| compound | case | functional | remark | H/D KIE for the reverse step at 125 °C | H/D KIE for the reverse step at 400 °C |
|---|---|---|---|---|---|
| carbon dangling bond back-bonded to three silicon atoms near the interface of SiO2 on the polar basal faces of 4H-SiC (model #3) | 0.7 Å into the 4H-SiC from interface 2, the C face, (000-1), of 4H-SiC against SiO2, total charge +1, reaction: C-H → bare C + H in a nearby bond | r2SCAN + harmonic transition-state theory | one path at one site in one model; the bonds that change differ from those named; the products have a lower arrangement; only H's modes are counted; no tunnelling; the same calculation in HSE06 missed its lab check | 3.2 | 2.1 |